Simulation summary

Crystal; Symmetry; Theory; Remark; Result
Cu3Au-type Cu3Pt; -; PET-OMAD-S (machine-learned potential); -; "G_VRH 59.74 GPa; E_Hill 161.8 GPa; elastic modulus C11 226.7 GPa; elastic modulus C12 163.5 GPa; elastic modulus C44 91.40 GPa; Poisson's ratio (Voigt–Reuss–Hill average) 0.354"
cubic Ag3Ni; No. 221; SevenNet-0 (machine-learned potential); -; "G_VRH 22.53 GPa; E_Hill 62.41 GPa; elastic modulus C11 109.5 GPa; elastic modulus C12 80.62 GPa; elastic modulus C44 30.33 GPa; Poisson's ratio (Voigt–Reuss–Hill average) 0.385"
monoclinic Ag2PdSn; No. 6; SevenNet-0 (machine-learned potential); -; "G_VRH 14.09 GPa; E_Hill 39.87 GPa; Poisson's ratio (Voigt–Reuss–Hill average) 0.415; isotropic aggregate VP 3.119 km s⁻¹; polycrystalline shear wave velocity 1.191 km s⁻¹; Debye temperature ΘD from the average sound velocity 152.3 K"
hexagonal DyY; No. 187; PET-OMat-S (machine-learned potential); -; "G_VRH 20.13 GPa; E_Hill 50.84 GPa; elastic modulus C11 60.40 GPa; elastic modulus C12 18.43 GPa; elastic modulus C13 24.80 GPa; elastic modulus C33 66.26 GPa"
orthorhombic ZrV3N4; No. 65; PET-OMat-S (machine-learned potential); not the ground state; "G_VRH 139.6 GPa; E_Hill 356.4 GPa; Poisson's ratio (Voigt–Reuss–Hill average) 0.277; isotropic aggregate VP 8.374 km s⁻¹; polycrystalline shear wave velocity 4.652 km s⁻¹; Debye temperature ΘD from the average sound velocity 724.4 K"
trigonal B3NPAs; No. 156; PBEsol; -; "G_VRH 108.5 GPa; E_Hill 271.6 GPa; elastic modulus C11 293.4 GPa; elastic modulus C12 155.8 GPa; elastic modulus C13 63.88 GPa"
trigonal ScYAlN3; No. 156; MACE-MPA-0+D3(BJ) (machine-learned potential); -; "G_VRH 121.7 GPa; E_Hill 301.7 GPa; elastic modulus C11 356.9 GPa; elastic modulus C12 131.2 GPa; elastic modulus C13 88.81 GPa; elastic modulus C33 408.3 GPa"
orthorhombic Al4PAsSb2; No. 40; MACE-MPA-0 (machine-learned potential); -; "G_VRH 31.86 GPa; E_Hill 82.34 GPa"